First-principles data

Compound & Symmetry & Case & Theory & Remark & Energy of substitution [eV] \\
\hline
Sc$_{3}$SnCN & P$\bar{3}$m1, trigonal & S$_{N}$, 1 of 6 replaced & HSE06 & doubtful: it includes the strain energy of another functional's geometry & 0.57 \\